Computed values

Sc6SbSe4 [Cmcm] | r²SCAN+rVV10 | middle principal plasma frequency normalised by the highest 0.90 | solar absorptance of a flat surface 52 % | light transmittance τ_v of a layer of thickness 10 nm under daylight illumination 53 % | plasmonic FOM (−Re ε/Im ε) at 633 nm 0.19 | optical reflectance for 633 nm light 43 % | reflectance difference between polarizations at 633 nm 4 points
PaBe13 [Fm-3c] | DFT (r2SCAN) | calculated band-gap energy 0.00 eV
YRh5 [P6/mmm] | DFT (r2SCAN) | density 10.04 g/cm³ | decomposition energy (negative if stable) 79 meV/atom | cohesive energy per atom 5.54 eV atom⁻¹ | density of states at the Fermi level 1.16 per eV per atom
CdI2-type MgBr2 | perturbation theory (r²SCAN) | high-frequency dielectric constant used as input to AMSET 3.2
KGdCuO3 [Immm, orthorhombic] | r²SCAN+U with independent particles and r²SCAN+U's gap | independent-particle electronic dielectric constant 4.53 | optical absorption coefficient α at 589 nm 1.43 per μm | photovoltaic efficiency limit for an absorber thickness of 50 nm 3.4 %
ordered Mg2Ge0.5Si0.5 [R-3m, rhombohedral] | DFT (r2SCAN) | density 2.57 g/cm³ | decomposition energy (negative if stable) 0 meV/atom | cohesive energy per atom 2.84 eV atom⁻¹
Zr3Zn2O [P4_132, cubic] | DFT (r2SCAN) | middle principal plasma frequency normalised by the highest 1 | solar absorptance of a flat surface 44 % | light transmittance τ_v of a layer of thickness 200 nm under daylight illumination 0.00 % | plasmonic FOM (−Re ε/Im ε) at 555 nm 0.10 | optical reflectance for 555 nm light 52 % | reflectance difference between polarizations at 555 nm 0 points
Bi2SbSe4 [C2/m, monoclinic] | r²SCAN+rVV10 | formation energy from the elements -0.25 eV atom⁻¹